Computed values

| Formula | Case | Method | Remark | Result |
|---|---|---|---|---|
| adlayer of Cp on Ru/Si-terminated CsCl-type RuSi(110) | 1.7 nm² of surface per periodic cell | r2SCAN+rVV10//rev-vdW-DF2 | not checked against measurements | average formation energy per adsorbed species at 0.6 per square nanometre, relative to CH4 and H2 in the gas phase 5.83 eV; average formation energy per adsorbed species at 1.2 per square nanometre, relative to CH4 and H2 in the gas phase 5.80 eV; average formation energy per adsorbed species at 1.8 per square nanometre, relative to CH4 and H2 in the gas phase 5.92 eV; average formation energy per adsorbed species at 2.4 per square nanometre, relative to CH4 and H2 in the gas phase 5.94 eV; average formation energy per adsorbed species at 2.9 per square nanometre, relative to CH4 and H2 in the gas phase 6.05 eV; average formation energy per adsorbed species at 3.5 per square nanometre, relative to CH4 and H2 in the gas phase 6.16 eV |
| cyclopentadienyl (Cp) adlayer on Mo(321) | 1.67 nm² of surface per periodic cell | rev-vdW-DF2 | not checked against measurements; a forced packing, past saturation | average formation energy per adsorbed species at 4.8 per square nanometre, relative to CH4 and H2 in the gas phase 4.54 eV; average formation energy per adsorbed species at 5.4 per square nanometre, relative to CH4 and H2 in the gas phase 5.04 eV |
| O/IrSi(011), Si-terminated, axes b < a < c | 1.57 nm² of surface per periodic cell | rev-vdW-DF2 | not checked against measurements | E_form per adsorbate (mean, 0.6 nm⁻², O2(g) reference) -2.25 eV |
| NH2 adlayer on Si-terminated C54-TiSi2(111) | 1.36 nm² of surface per periodic cell | r2SCAN+rVV10//rev-vdW-DF2 | not checked against measurements; the surface itself rearranges | average formation energy per adsorbed species at 2.9 per square nanometre, relative to NH3 and H2 in the gas phase -0.81 eV; average formation energy per adsorbed species at 5.9 per square nanometre, relative to NH3 and H2 in the gas phase -0.77 eV; average formation energy per adsorbed species at 10.3 per square nanometre, relative to NH3 and H2 in the gas phase -0.56 eV |
| adlayer of atomic Si on Si-terminated PtSi(011) (axes b < a < c) | 1.58 nm² of surface per periodic cell | r2SCAN+rVV10//rev-vdW-DF2 | not checked against measurements; at best metastable in rev-vdW-DF2; lies above a mixture of thinner and denser layers in rev-vdW-DF2 | average formation energy per adsorbed species at 15.2 per square nanometre, relative to SiH4 and H2 in the gas phase -0.02 eV |
| P/Rh(111) adlayer system with atomic P | 1.01 nm² of surface per periodic cell | optB88-vdW//rev-vdW-DF2 | - | average formation energy per adsorbed species at 13.9 per square nanometre, relative to PH3 and H2 in the gas phase -1.16 eV; average formation energy per adsorbed species at 15.9 per square nanometre, relative to PH3 and H2 in the gas phase -0.99 eV |
| layer of (CH3)3CN adsorbed on the silicon-terminated (10-11) face of hexagonal-phase MoSi2 | 1.07 nm² of surface per periodic cell | rev-vdW-DF2 | not checked against measurements; the surface itself rearranges; a forced packing, past saturation; may be far too high, as forms that rebuild the surface were set aside | mean formation energy per adsorbate at 5.6 per nm², referenced to CH4(g), NH3(g) and H2(g) 3.87 eV |
| adlayer of acac on Al-terminated RuAl(100) | 1.61 nm² cell, acac: acetylacetonate | optB88-vdW//rev-vdW-DF2 | not checked against measurements | mean formation energy per adsorbate at 0.6 per nm², referenced to CH4(g), H2O(g) and H2(g) 2.50 eV; mean formation energy per adsorbate at 2.5 per nm², referenced to CH4(g), H2O(g) and H2(g) 2.37 eV; mean formation energy per adsorbate at 3.1 per nm², referenced to CH4(g), H2O(g) and H2(g) 2.46 eV; mean formation energy per adsorbate at 3.7 per nm², referenced to CH4(g), H2O(g) and H2(g) 2.78 eV; mean formation energy per adsorbate at 5.0 per nm², referenced to CH4(g), H2O(g) and H2(g) 3.50 eV |
| an adlayer of atomic F on Si-terminated CoSi2(111) | 1.12 nm² cell | RPBE//rev-vdW-DF2 | not checked against measurements; lies above a mixture of thinner and denser layers in rev-vdW-DF2 | E_form per adsorbate (mean, 3.6 nm⁻², F2(g) reference) -3.61 eV; E_form per adsorbate (mean, 5.4 nm⁻², F2(g) reference) -3.65 eV |
| adlayer of dmap on Ni/Si-terminated NiSi(111) | 1.16 nm² cell, dmap: 1-dimethylamino-2-propoxide | optB88-vdW//rev-vdW-DF2 | not checked against measurements | integral formation energy per adsorbate at 0.9 nm⁻² coverage, vs. CH4(g), H2O(g), NH3(g) and H2(g) 2.22 eV; integral formation energy per adsorbate at 1.7 nm⁻² coverage, vs. CH4(g), H2O(g), NH3(g) and H2(g) 2.32 eV; integral formation energy per adsorbate at 2.6 nm⁻² coverage, vs. CH4(g), H2O(g), NH3(g) and H2(g) 2.49 eV; integral formation energy per adsorbate at 3.5 nm⁻² coverage, vs. CH4(g), H2O(g), NH3(g) and H2(g) 2.78 eV; integral formation energy per adsorbate at 4.3 nm⁻² coverage, vs. CH4(g), H2O(g), NH3(g) and H2(g) 3.18 eV |
| atomic hydrogen adsorbed as a layer on Si-terminated tetragonal WSi2(112) | 1.24 nm² of surface per periodic cell | rev-vdW-DF2 | not checked against measurements; the surface itself rearranges | E_form per adsorbate (mean, 19.3 nm⁻², H2(g) reference) -0.11 eV |
| adsorbed layer of CH3O on Si-terminated NiSi2(111) | 1.15 nm² of surface per periodic cell | rev-vdW-DF2 | not checked against measurements; the surface itself rearranges; may be far too high, as forms that rebuild the surface were set aside | mean formation energy per adsorbate at 11.3 per nm², referenced to CH4(g), H2O(g) and H2(g) 0.56 eV |
| adlayer of EtCp on Ru(10-11) | 0.93 nm² of surface per periodic cell | optB88-vdW//rev-vdW-DF2 | not checked against measurements; a forced packing, past saturation | average formation energy per adsorbed species at 4.3 per square nanometre, relative to CH4 and H2 in the gas phase 5.88 eV |
| C overlayer of adatoms on Si-terminated NbSi2(10-12) | 1.53 nm² of surface per periodic cell | rev-vdW-DF2 | not checked against measurements; the surface itself rearranges | average formation energy per adsorbed species at 2.0 per square nanometre, relative to CH4 and H2 in the gas phase 1.84 eV; average formation energy per adsorbed species at 3.9 per square nanometre, relative to CH4 and H2 in the gas phase 2.02 eV; average formation energy per adsorbed species at 10.4 per square nanometre, relative to CH4 and H2 in the gas phase 2.19 eV |
| NH2 adlayer on the Al/Ni-terminated NiAl(110) surface | 0.94 nm² of surface per periodic cell | RPBE//rev-vdW-DF2 | not checked against measurements; the surface itself rearranges; at best metastable in rev-vdW-DF2; may be far too high, as forms that rebuild the surface were set aside | average formation energy per adsorbed species at 13.8 per square nanometre, relative to NH3 and H2 in the gas phase 0.68 eV |
| NH on Pt(111) | 1.29 nm² of surface per periodic cell | RPBE//rev-vdW-DF2 | the surface itself rearranges | average formation energy per adsorbed species at 9.3 per square nanometre, relative to NH3 and H2 in the gas phase 1.64 eV; average formation energy per adsorbed species at 11.7 per square nanometre, relative to NH3 and H2 in the gas phase 1.87 eV |
| adsorbed layer of NH2 on Al-terminated Al3Ti(110) | 1.4 nm² of surface per periodic cell | r2SCAN+rVV10//rev-vdW-DF2 | not checked against measurements; the surface itself rearranges; may be far too high, as forms that rebuild the surface were set aside | average formation energy per adsorbed species at 12.9 per square nanometre, relative to NH3 and H2 in the gas phase -0.73 eV; average formation energy per adsorbed species at 15.0 per square nanometre, relative to NH3 and H2 in the gas phase -0.42 eV |
| Al(CH3) on Ni(111) | 0.85 nm² of surface per periodic cell | r2SCAN+rVV10//rev-vdW-DF2 | not checked against measurements | E_f per adsorbate at 1.2 nm⁻² (average, referenced to Al(s), CH4(g) and H2(g)) -0.79 eV; E_f per adsorbate at 3.5 nm⁻² (average, referenced to Al(s), CH4(g) and H2(g)) -0.90 eV; E_f per adsorbate at 4.7 nm⁻² (average, referenced to Al(s), CH4(g) and H2(g)) -0.92 eV; E_f per adsorbate at 5.9 nm⁻² (average, referenced to Al(s), CH4(g) and H2(g)) -0.95 eV; E_f per adsorbate at 7.1 nm⁻² (average, referenced to Al(s), CH4(g) and H2(g)) -0.96 eV; E_f per adsorbate at 8.3 nm⁻² (average, referenced to Al(s), CH4(g) and H2(g)) -0.91 eV |
| an adlayer of CuCp on Al-terminated θ-CuAl2(001) | 1.46 nm² cell | rev-vdW-DF2 | not checked against measurements | E_f per adsorbate at 0.7 nm⁻² (average, referenced to Cu(s), CH4(g) and H2(g)) 5.38 eV; E_f per adsorbate at 1.4 nm⁻² (average, referenced to Cu(s), CH4(g) and H2(g)) 5.37 eV; E_f per adsorbate at 2.1 nm⁻² (average, referenced to Cu(s), CH4(g) and H2(g)) 5.34 eV; E_f per adsorbate at 2.7 nm⁻² (average, referenced to Cu(s), CH4(g) and H2(g)) 5.33 eV; E_f per adsorbate at 3.4 nm⁻² (average, referenced to Cu(s), CH4(g) and H2(g)) 5.46 eV; E_f per adsorbate at 4.1 nm⁻² (average, referenced to Cu(s), CH4(g) and H2(g)) 5.58 eV |
| an adlayer of atomic N on Co/Si-terminated CoSi(100) | 1.17 nm² cell | rev-vdW-DF2 | not checked against measurements; the surface itself rearranges; at best metastable in rev-vdW-DF2; lies above a mixture of thinner and denser layers in rev-vdW-DF2; may be far too high, as forms that rebuild the surface were set aside | E_form per adsorbate (mean, 10.2 nm⁻², N2(g) reference) 0.11 eV; E_form per adsorbate (mean, 11.9 nm⁻², N2(g) reference) 0.11 eV |
| CH3C on Cu(111) | 0.9 nm² of surface per periodic cell | rev-vdW-DF2 | - | average formation energy per adsorbed species at 7.8 per square nanometre, relative to CH4 and H2 in the gas phase 2.98 eV; average formation energy per adsorbed species at 8.9 per square nanometre, relative to CH4 and H2 in the gas phase 3.06 eV |
| C/Ir(211) adlayer system with atomic C | 1.09 nm² of surface per periodic cell | optB88-vdW//rev-vdW-DF2 | - | average formation energy per adsorbed species at 0.9 per square nanometre, relative to CH4 and H2 in the gas phase 1.32 eV; average formation energy per adsorbed species at 3.7 per square nanometre, relative to CH4 and H2 in the gas phase 1.54 eV; average formation energy per adsorbed species at 5.5 per square nanometre, relative to CH4 and H2 in the gas phase 1.70 eV |
| NH adlayer on the Al/Ir-terminated IrAl(110) surface | 1.02 nm² of surface per periodic cell | RPBE//rev-vdW-DF2 | not checked against measurements; the surface itself rearranges | average formation energy per adsorbed species at 9.8 per square nanometre, relative to NH3 and H2 in the gas phase 0.49 eV; average formation energy per adsorbed species at 11.7 per square nanometre, relative to NH3 and H2 in the gas phase 0.68 eV; average formation energy per adsorbed species at 12.7 per square nanometre, relative to NH3 and H2 in the gas phase 0.80 eV; average formation energy per adsorbed species at 13.7 per square nanometre, relative to NH3 and H2 in the gas phase 0.89 eV |
| an adlayer of CHC on Al-terminated Al3Ta(110) | 1.4 nm² cell | rev-vdW-DF2 | not checked against measurements; the surface itself rearranges; lies above a mixture of thinner and denser layers in rev-vdW-DF2 | average formation energy per adsorbed species at 5.7 per square nanometre, relative to CH4 and H2 in the gas phase 3.21 eV |
| Mo/N-terminated β-Mo2N(001) covered with atomic fluorine | 1.08 nm² of surface per periodic cell | r2SCAN+rVV10//rev-vdW-DF2 | not checked against measurements; the surface itself rearranges; may be far too high, as forms that rebuild the surface were set aside | E_form per adsorbate (mean, 22.2 nm⁻², F2(g) reference) -2.76 eV |
| an adlayer of NH2 on Sc/Si-terminated ScSi(010) (axes c < a < b) | 1.16 nm² cell | rev-vdW-DF2 | not checked against measurements; the surface itself rearranges; lies above a mixture of thinner and denser layers in rev-vdW-DF2 | average formation energy per adsorbed species at 11.2 per square nanometre, relative to NH3 and H2 in the gas phase -0.74 eV |
| layer of atomic oxygen adsorbed on silicon-terminated HfSi(210) (cell axes ordered b < c < a) | 1.07 nm² of surface per periodic cell | r2SCAN+rVV10//rev-vdW-DF2 | not checked against measurements | E_form per adsorbate (mean, 0.9 nm⁻², O2(g) reference) -4.30 eV; E_form per adsorbate (mean, 3.7 nm⁻², O2(g) reference) -4.24 eV; E_form per adsorbate (mean, 5.6 nm⁻², O2(g) reference) -4.24 eV; E_form per adsorbate (mean, 7.5 nm⁻², O2(g) reference) -4.24 eV; E_form per adsorbate (mean, 9.4 nm⁻², O2(g) reference) -4.21 eV; E_form per adsorbate (mean, 11.2 nm⁻², O2(g) reference) -4.18 eV |
| adsorbed layer of CHC on Si-terminated Mo3Si(110) | 1.35 nm² of surface per periodic cell | optB88-vdW//rev-vdW-DF2 | not checked against measurements | average formation energy per adsorbed species at 0.7 per square nanometre, relative to CH4 and H2 in the gas phase 2.86 eV; average formation energy per adsorbed species at 3.0 per square nanometre, relative to CH4 and H2 in the gas phase 2.87 eV; average formation energy per adsorbed species at 4.4 per square nanometre, relative to CH4 and H2 in the gas phase 2.89 eV; average formation energy per adsorbed species at 5.9 per square nanometre, relative to CH4 and H2 in the gas phase 2.90 eV |
| layer of O adatoms on the N-terminated ε-TaN(10-11) surface | 1.12 nm² of surface per periodic cell | r2SCAN+rVV10//rev-vdW-DF2 | not checked against measurements; the surface itself rearranges; lies above a mixture of thinner and denser layers in rev-vdW-DF2 | E_form per adsorbate (mean, 14.3 nm⁻², O2(g) reference) -3.27 eV |
| Hf/N-terminated HfN(100) with an adlayer of F atoms | 1.03 nm² of surface per periodic cell | optB88-vdW//rev-vdW-DF2 | not checked against measurements; the surface itself rearranges; the program warned about an electronic state; may be far too high, as forms that rebuild the surface were set aside | E_form per adsorbate (mean, 19.5 nm⁻², F2(g) reference) -4.29 eV |
| layer of atomic oxygen adsorbed on silicon-terminated TiSi(210) (cell axes ordered b < c < a) | 0.97 nm² of surface per periodic cell | RPBE//rev-vdW-DF2 | not checked against measurements; the surface itself rearranges; at best metastable in rev-vdW-DF2; lies above a mixture of thinner and denser layers in rev-vdW-DF2; may be far too high, as forms that rebuild the surface were set aside | E_form per adsorbate (mean, 17.4 nm⁻², O2(g) reference) -3.14 eV |
| overlayer of NH2 species on the ZrSi2(021) slab terminated by Si atoms (bulk axes c < a < b) | 0.92 nm² of surface per periodic cell | optB88-vdW//rev-vdW-DF2 | not checked against measurements; the surface itself rearranges; at best metastable in rev-vdW-DF2; may be far too high, as forms that rebuild the surface were set aside | average formation energy per adsorbed species at 15.3 per square nanometre, relative to NH3 and H2 in the gas phase -0.25 eV |